Simulation summary

With revPBE+D3(BJ), we obtain for the (0 0 1) face of CaBi2 intermetallic in Cmcm (6.8 Å film) (remark: doubtful) a DOS near EF (about ±0.2 eV) of 0.939 states/eV per atom.
With PBEsol, we obtain for the (0 1 0) face of zirconium titanium silicide ZrTiSi4 in Amm2 (5.4 Å film) a DOS near EF (about ±0.2 eV) of 0.795 states/eV per atom.